First-principles data

When Ca6Zn15Sb14 (P3) (no spin) is calculated with HSEsol, the calculated band gap is 0.2 eV.